formula  symmetry  system  theory  remark  ¹¹⁵In isotropic hyperfine constant [MHz]  anisotropic ¹¹⁵In hyperfine interaction constant b (A∥ = a + 2b) [MHz]
bixbyite In2O3  Ia-3  Hf on In's site next to interstitial O, charge 0, spin 1/2, on the In site with 6 O at a mean 2.19 Å, about C1 symmetry, nucleus: In with 6 O at 2.13 to 2.27 Å, 3.11 Å from the atom with the most spin  PBEsol on HSE06 geometries  this charge is never the stable one; the isotropic part lacks core polarization  -49.3  -1.10
InP  -  Mn_In center, charge -1, spin 5/2, about Td symmetry, nucleus: In with 4 P at 2.55 to 2.56 Å, 7.22 Å from the atom with the most spin, mean of 12 alike  r²SCAN on HSE06 geometries  the isotropic part lacks core polarization; in a test radical the isotropic part was over 25% off the all-electron value  1.29  0.04